DFT results

With HSE, we obtain for a nanosheet of GST124 [R3m] (number of layers: 1) (remark: doubtful) a conduction band minimum below the vacuum level of 4.8 eV.

With PBE0@PBE, we obtain for a nanosheet of CdTeMoO6 [P-421m] (number of layers: 1) a conduction band minimum below the vacuum level of 4.0 eV.

With PBE+SOC, we obtain for a nanosheet of Mo2SeSTe2 (remark: doubtful) a conduction band minimum below the vacuum level of 3.5 eV.

With GGA-PBEsol, we obtain for the (11-20) surface of wurtzite CdO [P63mc] (3.6 Å film) a conduction band minimum below the vacuum level of 4.5 eV.

Calculations on the (10-10) face of wurtzite cadmium telluride [P63mc] (slab thickness = 4.0 Å) with GGA-PBE yield a conduction band minimum below the vacuum level of 3.7 eV. Measurements on CdTe (cubic, F-43m) find an electron affinity of 4.28 eV.

With r²SCAN, we obtain for the (001) face of lanthanum lutetium oxide [P21/m] (slab thickness = 13.3 Å) a conduction band minimum below the vacuum level of 1.0 eV.

With GGA-PBEsol, we obtain for the (010) face of Sc2InN3 [Immm] (slab thickness = 6.8 Å) a conduction band minimum below the vacuum level of 3.0 eV.

With PBE+D3(BJ), we obtain for a nanosheet of W2Se3S [Cm] (number of layers: 1) (remark: doubtful) a conduction band minimum below the vacuum level of 3.4 eV.